Calculated properties

| Compound | Symmetry | Case | Theory | Calculated VBM–CBM gap [eV] | expt. |
|---|---|---|---|---|---|
| GaAl3N2As2 | Amm2 | - | HISS | 0.00 | - |
| Cd2Al2O5 (cadmium aluminum oxide) | Ima2 | - | hybrid DFT (HSE06) | 2.53 | - |
| ZnO (zinc oxide) | I4/m | - | B3LYP | 3.02 | ZnO (adamantine, P63mc): band gap = 3.3 eV (300 K) |
| Zn2SiGePAs3 | P1 | - | hybrid DFT (HSE06) | 1.61 | - |
| HfTi4S10 (hafnium titanium sulfide) | C2/m | - | hybrid DFT (HSE06) | 0.82 | - |
| MoTa2NbC4 | P4/mmm | - | hybrid DFT (HSE06) | 0.00 | - |
| CoBiS4 (cobalt bismuth sulfide) | C2/m | - | HSEsol | 0.00 | - |
| PbTiF6 (lead titanium fluoride) | Fm-3m | - | HSEsol | 5.48 | - |
| PbLiNO | R3m | at the lattice parameters of LiGeNO | hybrid DFT (HSE06) | 1.13 | - |
| Tl2BaSn2Te4 (thallium barium tin telluride) | C2/m | uniaxial ε_[010] = +3%, ε_⊥ = 0 | r2SCAN+rVV10 | 0.70 | - |
| YSbO3 | R3m | - | M06-HF | 10.73 | - |
| Ru-Rh-Pt compound RuRh2Pt | I-4m2 | +1% uniaxial strain parallel to [001] | r2SCAN+rVV10 | 0.00 | - |
| Au-In-Sn compound Au6InSn | Fm-3m | - | MS2 | 0.00 | - |
| MgCdPt2O6 (magnesium cadmium platinum oxide) | R3 | at the lattice parameters of MgZnPt2O6 | hybrid DFT (HSE06) | 2.63 | - |
| Cu2SiTe3 | Cm | - | vdW-DF-cx | 0.00 | - |
| Li2MgZnH6 (lithium magnesium zinc hydride) | R3 | pressurized to 12 GPa | evGW0@r2SCAN | 5.26 | - |
| In3BNSb3 | R3m | - | hybrid DFT (HSE06) | 0.00 | - |
| SrCa4CdSe6 | C2/m | -3.6% biaxial strain in the (010) plane | hybrid DFT (HSE06) | 2.87 | - |
| Zr6GaGe (zirconium gallium germanide) | P-6m2 | - | N12 | 0.00 | - |
| In3Al2As5 (indium aluminum arsenide) | I-4m2 | - | DFT (r2SCAN) | 0.85 | - |
| BaTcN3 (barium technetium nitride) | Cmcm | - | hybrid DFT (HSE06) | 0.00 | - |
| In8P7As | F-43m | - | r2SCAN+D4 | 0.95 | - |
| Ga5In3P2As6 | R3m | sheared by +2.4% between the [1-100] and [0001] axes | optB88-vdW | 0.00 | - |
| PbSc2HfO6 (lead scandium hafnium oxide) | R3 | - | hybrid DFT (HSE06) | 4.30 | - |